non-polar orthorhombic (Pbcn) HfO2 with Te on 6.25% of the cation sites, stress-free, one quasi-random Hf30Te2O64 cell by r²SCAN+rVV10 → effective coordination number (ECN) of Te 5.8, mean bond distance of Te to its bonded neighbours 2.140 Å, effective coordination number (ECN) of Hf 5.9, mean bond distance of Hf to its bonded neighbours 2.083 Å, effective coordination number (ECN) of O 2.9, mean bond distance of O to its bonded neighbours 2.086 Å
antipolar orthorhombic Pbca ZrO2 with a tellurium cation fraction of 6.25%, zero pressure, one Zr30Te2O64 SQS by r²SCAN+rVV10 → effective coordination number (ECN) of Te 4.4, mean bond distance of Te to its bonded neighbours 2.066 Å, effective coordination number (ECN) of Zr 6.9, mean bond distance of Zr to its bonded neighbours 2.152 Å, effective coordination number (ECN) of O 3.4, mean bond distance of O to its bonded neighbours 2.147 Å
Te-doped t-Hf0.5Zr0.5O2 (P42/nmc, 6.25% Te on cation sites), zero pressure, one Hf15Zr15Te2O64 SQS by r²SCAN+rVV10 → effective coordination number (ECN) of Te 4.5, mean bond distance of Te to its bonded neighbours 2.065 Å, effective coordination number (ECN) of Hf 6.5, mean bond distance of Hf to its bonded neighbours 2.132 Å, effective coordination number (ECN) of Zr 6.5, mean bond distance of Zr to its bonded neighbours 2.145 Å
Te-doped m-HfO2 (P21/c), 3.12 cat% Te, zero pressure, one Hf31TeO64 SQS by r²SCAN+rVV10 → effective coordination number (ECN) of Te 4.3, mean bond distance of Te to its bonded neighbours 2.044 Å, effective coordination number (ECN) of Hf 6.7, mean bond distance of Hf to its bonded neighbours 2.127 Å, effective coordination number (ECN) of O 3.4, mean bond distance of O to its bonded neighbours 2.127 Å
Te-doped m-HfO2 (P21/c), 12.5 cat% Te, zero pressure, one Hf28Te4O64 SQS by r²SCAN+rVV10 → effective coordination number (ECN) of Te 4.3, mean bond distance of Te to its bonded neighbours 2.046 Å, effective coordination number (ECN) of Hf 6.8, mean bond distance of Hf to its bonded neighbours 2.131 Å, effective coordination number (ECN) of O 3.3, mean bond distance of O to its bonded neighbours 2.126 Å
Te-doped m-ZrO2 (P21/c), 3.12 cat% Te, zero pressure, one Zr31TeO64 SQS by r²SCAN+rVV10 → effective coordination number (ECN) of Te 4.1, mean bond distance of Te to its bonded neighbours 2.031 Å, effective coordination number (ECN) of Zr 6.7, mean bond distance of Zr to its bonded neighbours 2.143 Å, effective coordination number (ECN) of O 3.4, mean bond distance of O to its bonded neighbours 2.142 Å